Computed values

aqueous Si-N scission of Si(NHSiH$_3$)$_2$(NH$_2$)-NHSiH$_3$ (SiN cluster model) by 2 HF, 3 extra explicit H2O, [preassociated etchant] = 1 M, associative mechanism | r2SCAN-D4/SMD//B3LYP-D4 (remark: this method missed its lab check; ωB97M-V's Si-N barriers are far below those from measured etch rates) | activation free energy at 25 °C (largest rise from the reactants or any earlier minimum): 35.9 kJ/mol | decadic logarithm of the Eyring–Polanyi rate per bond in s⁻¹ at 25 °C with the pre-formed etchant complex at 1 mol dm⁻³: 6.5